BaSc2F8 in C2/m by r2SCAN → energy separation ΔE to the next valence band 0.29 eV
Li2BaCl4 in I-42d by r2SCAN+rVV10 → energy separation ΔE to the next valence band 0.00 eV
CsYZnO3 in Cmcm by r2SCAN → energy separation ΔE to the next valence band 0.00 eV
Li3SrTcN3 in R-3 by r2SCAN → energy separation ΔE to the next valence band 0.11 eV